Computed values

InGaZnO4 in the amorphous phase, O atom (bonded to 2 Ga and 2 Zn; 3.02 Å from the defect) at an O vacancy (charge +2; the missing O was bonded to 1 In, 2 Ga and 1 Zn; nearest metals In at 2.3 Å, Zn at 2.3 Å, Ga at 2.4 Å, Ga at 2.7 Å and Ga at 2.9 Å) by r2SCAN meta-GGA (remark: such values missed their lab check; a learned potential made the glass; includes a lasting rearrangement of the glass) → oxygen-17 quadrupolar coupling C_Q -2.18 MHz, quadrupole asymmetry parameter η 0.73